At the r²SCAN level, Lu3Ta12NbO36 (Pm) (remark: the magnetic order is undecided) shows a net magnetic moment of 0.04 μB/atom. At the r²SCAN level, naquite (FeSi) shows a density of 6.36 g/cm³, a cohesive energy of 4.94 eV/atom and a states at Fermi level of 0.326 per eV per atom. As measured, it has a density of 6.18 g/cm³ (fersilicite, calculated from unit cell, X-ray density). According to r²SCAN, tetragonal Al₆Ga₈O₃₂Sr₁₂Te (I4̄, tetragonal) has a bulk modulus of 92 GPa. According to r2SCAN+rVV10, a (201)-oriented orthorhombic Au₂S₃Si surface (C222, orthorhombic) has a surface energy of 0.56 J/m2. At the r2SCAN+rVV10 level, a (310)-oriented cubic Cs₂F₆MgSr surface (Pm3̄m, cubic) shows a surface energy of 0.56 J/m2. At the r2SCAN+U+rVV10 level, rhombohedral Mo₂Ni₆O₁₇Sb₂ (R32, rhombohedral) shows a density of 5.56 g/cm³ and an energy above competing phases of 86 meV/atom. At the r2SCAN+rVV10 level, Na2SrTeI2 (Ibam) shows a density of 4.11 g/cm³, an energy above competing phases of 29 meV/atom and a cohesive energy of 3.23 eV/atom. According to r2SCAN+rVV10, trigonal Al₄BaCaO₁₆Si₄ (P3̄, trigonal) has a volume of 13.6 Å³/atom. At the r2SCAN+rVV10 level, trigonal Hg₁₃Te₂ (P3̄m1, trigonal) shows a shear modulus of 5 GPa and a Young's modulus of 14 GPa. According to HSE, rhombohedral GeO₆Sr₄ (R3̄c, rhombohedral) has a computed band gap of 4.50 eV. According to r²SCAN, monoclinic AgGeMgNaO₄ (Pc, monoclinic) has a net magnetic moment of 0.00 μB/atom. According to HSE, GeO2 (I-43m) has a formation energy of -1.67 eV/atom. In the lab, GeO2 (phase not stated) shows a formation enthalpy of -131.7 kcal/mol (298 K). At the r²SCAN level, Mn2Fe2Rh5Hg3 (P4/mmm) (remark: the magnetic order is undecided) shows a largest atomic moment of 3.87 μB, a magnetisation of 0.00 T, a size of the spin polarisation at Fermi level of 0.00 % and a lead of parallel spins over the best other order of -2 meV per magnetic atom. According to a search for hops corrected in HSE06 (with a learned potential, which alone relaxed some or all structures), tetragonal Al₂GeN₄Zn (I4̄, tetragonal) (ion: Cu, by: interstitial, directions: 1) has a migration barrier for interstitial Cu along the easiest path, by HSE06 of 1.35 eV. According to r²SCAN, monoclinic Ge₂Mn₃O₁₀ (C2/m, monoclinic) (remark: the magnetic order is undecided) has a net magnetic moment of 0.20 μB/atom. At the HSE level, triclinic AgInO₁₂Sr₄Te₂ (P1̄, triclinic) shows a computed band gap of 1.99 eV.